Computed values

Experimentally, MgCN2 (R-3m) has a formation enthalpy of -61 kcal/mol, or -0.661 eV/atom (298 K). With DFT-HSE06, we obtain for MgCN2 [R-3m] a ΔHf of -0.64 eV/atom. With DFT-PBEsol, we obtain for tetragonal Ga4Co6FeMn [I4/mmm] a ΔHf of -0.24 eV/atom. With PET-OMAD-S (machine-learned potential), we obtain for hexagonal InMg2N [P6_3/mmc] a ΔHf of -0.54 eV/atom. With DFT-PBEsol, we obtain for tetragonal AlCo4Ti5 [P4/mmm] a ΔHf of -0.40 eV/atom. With DFT-HSE06, we obtain for GdCuOSe [P4/nmm] (remark: doubtful: it includes the strain energy of another functional's geometry) a ΔHf of -2.11 eV/atom. With HSE06+D3(BJ), we obtain for monoclinic Zr2Hf2S7Se [Cm] (remark: doubtful: it includes the strain energy of another functional's geometry) a ΔHf of -1.81 eV/atom. With DFT-HSE06, we obtain for FeNb2O6 [C2/m] a ΔHf of -2.50 eV/atom. With MACE-MPA-0 (machine-learned potential), we obtain for tetragonal Ca4K4As3P [I4mm] a ΔHf of -0.84 eV/atom. With DFT-r2SCAN, we obtain for tetragonal Ni5HfSc4 [P4/mmm] a ΔHf of -0.47 eV/atom. Calculations on orthorhombic GaNiCo2Y4 [Pmm2] with DFT-PBEsol yield a ΔHf of -0.34 eV/atom. With DFT-r2SCAN, we obtain for monoclinic Zn2Cd3MgTe4S2 [Cm] a ΔHf of -0.71 eV/atom. With DFT-PBEsol, we obtain for orthorhombic Ga5AlHf2 [Cmmm] a ΔHf of -0.42 eV/atom.